{"formula": "hydroxylated hexagonal La2O3(0001) (10.0 OH/nm²)", "case": "C atom (in C9H17N2Zr; bonded to H, 2 C and Zr; one of 5 alike) of the adsorbed product of the step O-H* + ZrCp(NMe2)3 → O-Zr(C5H5)(NMe2)2* + HNMe2, coverage 0.83 per nm²", "xc": "r²SCAN ΔSCF on r²SCAN+rVV10 geometries", "remark": "not checked against measurements; one of several forms of this termination; the surface is metastable, as it has a lower form; the product may have lower forms", "initial-state part of the C 1s shift (relative to C bonded to H, 2 C and Zr in gaseous ZrCp(NMe2)3) [eV]": -0.62}
{"formula": "bare Ru(0001) slab", "case": "C atom (bonded to 3 H and S) of intact adsorbed MeSO3H, coverage 0.99 per nm²", "xc": "r²SCAN ΔSCF on r²SCAN+rVV10 geometries", "remark": "not checked against measurements; at best metastable, as a reacted form is lower", "initial-state part of the C 1s shift (relative to C bonded to 3 H and S in gaseous MeSO3H, after adding the adsorbate-free surface's work function) [eV]": 1.69}
{"formula": "bare Cu(111)", "case": "C atom (in CH3In; bonded to 3 H and In) of reacted InMe3 (split into CH3In (on Cu) and 2 × CH3 (on Cu)), coverage 1.14 per nm²", "xc": "r²SCAN ΔSCF on r²SCAN+rVV10 geometries", "remark": "not checked against measurements; other products may be lower", "initial-state part of the C 1s shift (relative to C bonded to 3 H and In in gaseous InMe3, after adding the adsorbate-free surface's work function) [eV]": 1.49}
{"formula": "Si(100)-(2×1), with one H on each dimer atom", "case": "C atom (in CO; bonded to O, and to 2 Si of the surface) of reacted CO (inserted into a surface Si-Si bond), coverage 0.85 per nm²", "xc": "r²SCAN ΔSCF on r²SCAN+rVV10 geometries", "remark": "not checked against measurements; other products may be lower", "initial-state part of the C 1s shift (relative to C bonded to O in gaseous CO) [eV]": -0.55}
{"formula": "α-Al2O3", "sg": "R-3c", "case": "Zn on the Al site complexed with C on the Al site (ZnAl–CAl), charge 0, atom: C with 3 O at 1.28 to 1.32 Å, part of the defect", "xc": "r²SCAN ΔSCF", "remark": "such values missed their lab check", "initial-state part of the C 1s shift (relative to C on Al's site at charge +1) [eV]": -0.50}
{"formula": "p(2×1)-O/Mo(110) (0.5 ML, threefold hollow)", "case": "C atom (bonded to 3 H and C; one of 2 alike) of intact adsorbed iPrOH, coverage 0.89 per nm²", "xc": "r²SCAN ΔSCF on r²SCAN+rVV10 geometries", "remark": "not checked against measurements", "initial-state part of the C 1s shift (relative to C bonded to 3 H and C in gaseous iPrOH, after adding the adsorbate-free surface's work function) [eV]": 1.33}
{"formula": "clean NiSi(010) surface (indexed in Pnma with b as the shortest axis)", "case": "C atom (in C5H5Mg; bonded to H, 2 C and Mg; one of 5 alike) of reacted MgCp2 (split into C5H5Mg (on Ni) and C5H5 (on Ni and Si)), coverage 0.89 per nm²", "xc": "r²SCAN ΔSCF on r²SCAN+rVV10 geometries", "remark": "not checked against measurements; the thin slab distorts; the surface is metastable, as it has a lower form; other products may be lower", "initial-state part of the C 1s shift (relative to C bonded to H, 2 C and Mg in gaseous MgCp2, after adding the adsorbate-free surface's work function) [eV]": 0.69}
{"formula": "TiN(100) (clean surface)", "case": "C atom (bonded to H, O and 2 C) of intact adsorbed AlMe2(OiPr), coverage 0.86 per nm²", "xc": "r²SCAN ΔSCF on r²SCAN+rVV10 geometries", "remark": "not checked against measurements", "initial-state part of the C 1s shift (relative to C bonded to H, O and 2 C in gaseous AlMe2(OiPr), after adding the adsorbate-free surface's work function) [eV]": 0.39}
{"formula": "NiAl(110) (clean surface)", "case": "C atom (bonded to 2 H, N and C; one of 2 alike) of intact adsorbed HNEt2, coverage 1.08 per nm²", "xc": "r²SCAN ΔSCF on r²SCAN+rVV10 geometries", "remark": "not checked against measurements", "initial-state part of the C 1s shift (relative to C bonded to 2 H, N and C in gaseous HNEt2, after adding the adsorbate-free surface's work function) [eV]": 1.69}
{"formula": "Si0.5Ge0.5(100), with OH on each dimer's Si and H on its Ge, on alternate sides of the row", "case": "C atom (in CO2; bonded to 2 O, and to Ge of the surface) of reacted CO2 (inserted into a surface Ge-Si bond), coverage 0.82 per nm²", "xc": "r²SCAN ΔSCF on r²SCAN+rVV10 geometries", "remark": "not checked against measurements; one random arrangement of the alloy; other products may be lower", "initial-state part of the C 1s shift (relative to C bonded to 2 O in gaseous CO2) [eV]": -1.24}
{"formula": "SiO2 on the polar planes of SiC (4H polytype, model 3)", "case": "C atom (bonded to 4 Si at 1.82 to 1.87 Å; 2.6 Å from the defect's centre; 1.5 Å into the 4H-SiC from the interface at the Si face (0001) of 4H-SiC) at a C dangling bond (backed by three Si, a C adatom on the hollow site) (charge 0; spin moment 1 μB; 0.4 Å into the amorphous SiO2 from the interface at the Si face (0001) of 4H-SiC) in a stack", "xc": "PBEsol ΔSCF on HSE06 geometries", "remark": "atoms' shifts narrowly missed their lab check; one small model of the interface", "initial-state part of the C 1s shift (relative to the mean line inside the 4H-SiC without the defect) [eV]": -0.60, "final-state (screening) part of the C 1s shift (relative to the mean line inside the 4H-SiC without the defect) [eV]": 0.10}
{"formula": "amorphous HfO2 with 6.7 OH per nm²", "case": "C atom (in CO2; bonded to 2 O, and to O of the surface) of reacted CO2 (turned into CHO3 (with OH from the slab, on Hf)), coverage 0.84 per nm²", "xc": "r²SCAN ΔSCF on r²SCAN+rVV10 geometries", "remark": "not checked against measurements; one small patch, and a learned potential made the glass; other products may be lower", "initial-state part of the C 1s shift (relative to C bonded to 2 O in gaseous CO2) [eV]": -0.94}
{"formula": "clean (100) facet of the cubic polymorph of TaN (distorted structure)", "case": "C atom (bonded to 2 H, O and C) of intact adsorbed EtOH, coverage 0.65 per nm²", "xc": "r²SCAN ΔSCF on r²SCAN+rVV10 geometries", "remark": "not checked against measurements; the thin slab distorts; the surface is metastable, as it has a lower form; the slab is probably too thin, so it may be 0.4 eV off", "initial-state part of the C 1s shift (relative to C bonded to 2 H, O and C in gaseous EtOH, after adding the adsorbate-free surface's work function) [eV]": 1.21}
{"formula": "α-cristobalite SiO2(101) with 4.9 Q³ silanols/nm²", "case": "C atom (in C6H19N3Sb; bonded to 3 H and N; C-N 1.48 Å; one of 2 alike) of reacted Sb(NMe2)3 (turned into C6H19N3Sb (with H from the slab, on O)), coverage 0.61 per nm²", "xc": "r²SCAN ΔSCF on r²SCAN+rVV10 geometries", "remark": "not checked against measurements; other products may be lower", "initial-state part of the C 1s shift (relative to C bonded to 3 H and N in gaseous Sb(NMe2)3) [eV]": 1.32}
{"formula": "bare Co(0001) slab", "case": "C atom (bonded to 3 H and Si; one of 3 alike) of intact adsorbed SiMe3Cl, coverage 1.19 per nm²", "xc": "r²SCAN ΔSCF on r²SCAN+rVV10 geometries", "remark": "not checked against measurements; at best metastable, as a reacted form is lower", "initial-state part of the C 1s shift (relative to C bonded to 3 H and Si in gaseous SiMe3Cl, after adding the adsorbate-free surface's work function) [eV]": 1.01}
{"formula": "bare Ir(111) slab", "case": "C atom (bonded to 3 H and Pt; C-Pt 2.03 Å; one of 2 alike) of intact adsorbed Pt(MeCp)Me3, coverage 0.98 per nm²", "xc": "r²SCAN ΔSCF on r²SCAN+rVV10 geometries", "remark": "not checked against measurements", "initial-state part of the C 1s shift (relative to C bonded to 3 H and Pt in gaseous Pt(MeCp)Me3, after adding the adsorbate-free surface's work function) [eV]": 2.70}
{"formula": "non-crystalline Si3N4 functionalized with NH2 at 4.3 groups/nm² and NH at 4.3 groups/nm²", "case": "C atom (in C5HF6O2, which has no bond to the surface; bonded to O and 2 C; one of 2 alike) of reacted hexafluoroacetylacetone (enol) (split into C5HF6O2 (with no bond to the surface) and H (on N)), coverage 0.86 per nm²", "xc": "r²SCAN ΔSCF on r²SCAN+rVV10 geometries", "remark": "not checked against measurements; one small patch, and a learned potential made the glass; the surface is metastable, as it has a lower form; other products may be lower", "initial-state part of the C 1s shift (relative to C bonded to O and 2 C in gaseous Hhfac, 1.23, 1.43 and 1.54 Å from its heavy neighbours) [eV]": -2.13}
{"formula": "clean β-Ga2O3(010) slab", "case": "C atom (in C2H3O2; bonded to 2 O and C) of reacted acetic acid (split into C2H3O2 (on Ga) and H (on O)), coverage 0.73 per nm²", "xc": "r²SCAN ΔSCF on r²SCAN+rVV10 geometries", "remark": "not checked against measurements; the surface is metastable, as it has a lower form; other products may be lower", "initial-state part of the C 1s shift (relative to C bonded to 2 O and C in gaseous AcOH) [eV]": 1.81}
{"formula": "4H-SiC", "sg": "P6_3mc", "case": "H in an interstitial position complexed with Ge on the Si site (H_i–Ge_Si), 4H polytype, charge +1, on the Si site with 4 C at 1.89 to 1.90 Å, atom: C with 1 H at 1.11 Å, 3 Si at 1.93 to 2.03 Å and 1 Ge at 2.04 Å, 1.1 Å from the defect", "xc": "r²SCAN ΔSCF", "remark": "such values missed their lab check", "initial-state part of the C 1s shift (relative to the same site in the perfect crystal) [eV]": 1.52, "final-state (screening) part of the C 1s shift (relative to the same site in the perfect crystal) [eV]": -0.05}
{"formula": "baddeleyite (ZrO2)", "case": "F on the O site complexed with C on the O site (FO–CO), charge -1, on the O site with 4 Zr at 2.15 to 2.27 Å and the O site with 3 Zr at 2.05 to 2.16 Å, atom: C with 4 Zr at 2.12 to 2.16 Å, 1 F at 2.61 Å and 2 O at 2.70 to 2.74 Å, part of the defect", "xc": "r²SCAN ΔSCF", "remark": "such values missed their lab check", "initial-state part of the C 1s shift (relative to interstitial C at charge +4) [eV]": -10.10}
{"formula": "bare RuAl(110)", "case": "C atom (in C8H10O2Ru; bonded to 3 C and Ru; one of 2 alike) of reacted tricarbonyl(2,3-dimethylbutadiene)ruthenium (split into C8H10O2Ru (on Al and Ru) and CO (on Ru)), coverage 1.00 per nm²", "xc": "r²SCAN ΔSCF on r²SCAN+rVV10 geometries", "remark": "not checked against measurements; other products may be lower", "initial-state part of the C 1s shift (relative to C bonded to 3 C and Ru in gaseous Ru(dmbd)(CO)3, after adding the adsorbate-free surface's work function) [eV]": 0.18}
{"formula": "bare W(110)", "case": "C atom (bonded to 3 H and C; one of 2 alike) of intact adsorbed tricarbonyl(2,3-dimethylbutadiene)ruthenium, coverage 0.88 per nm²", "xc": "r²SCAN ΔSCF on r²SCAN+rVV10 geometries", "remark": "not checked against measurements; at best metastable, as a reacted form is lower", "initial-state part of the C 1s shift (relative to C bonded to 3 H and C in gaseous Ru(dmbd)(CO)3, after adding the adsorbate-free surface's work function) [eV]": 0.53}